formula  case  functional  remark  IR intensity per cell from the dynamic dipole normal to the surface [km/mol]
SiO<sub>2</sub>(101) (α-cristobalite, 4.9 single silanols/nm²)  band of the rock of CH3 bonded to Al (the higher in wavenumber of 2 such; 3 modes per cell) at the reacting site after the step O-SiMe3* + [AlMe2(OiPr)]2 → O-Al2Me3(OiPr)2* + SiMe4 (earlier: SiMe3(NMe2) binds at O-H and loses NMe2 as HNMe2), 1.6 nm² cell  r²SCAN+rVV10  not checked against measurements; the product may have lower forms; less sure, as it couples to atoms that were held  100